Computed values

crystal; system; functional; quadrupole coupling eQVzz/h of ¹⁷O [MHz]; net spin on the atom (in its Voronoi cell) [electrons]
low quartz (SiO2); Ag in an interstitial position, charge +2, spin 1/2, about C2 symmetry, nucleus: O with 2 Si at 1.63 to 1.66 Å and 1 Ag at 2.50 Å, 2.5 Å from the atom with the most spin, mean of 2 alike; r²SCAN on HSE06 geometries; -4.73; 0.029